Rb2CdSnTe4 [I-42m] by DD-r2SCANH with spin-orbit coupling => calculated band gap Eg 1.72 eV
InAlO2 [R-3m], no spin by DFT-r2SCAN => calculated band gap Eg 0.00 eV
triclinic ScInS3 [P-1] by DFT-HSE06 => calculated band gap Eg 2.14 eV
tetragonal Sr4AlTi2NbO12 [I4/mmm] by DFT-HSE06 => calculated band gap Eg 3.45 eV
BaY2F8 [C2/m] by DFT-r2SCAN => calculated band gap Eg 7.98 eV
orthorhombic Ca2Ag2Al [Immm] by DFT-r2SCAN => calculated band gap Eg 0.00 eV
orthorhombic CuMgVO4 [Cmcm] by DD-r2SCANH with spin-orbit coupling => calculated band gap Eg 2.90 eV
trigonal barium zinc oxide [P3121] by DFT-HSE06 => calculated band gap Eg 3.98 eV
triclinic Bi2AsS2 [P-1] by DFT-HSE06 => calculated band gap Eg 0.98 eV
triclinic RbCdGeAs2 [P-1] by DFT-HSE06 => calculated band gap Eg 1.35 eV
rhombohedral ScIn3S6 [R3] by DD-RSH-CAM with spin-orbit coupling => calculated band gap Eg 2.57 eV
rhombohedral Ba2CuO2Cl [R-3m] by r2SCAN+rVV10 => calculated band gap Eg 2.54 eV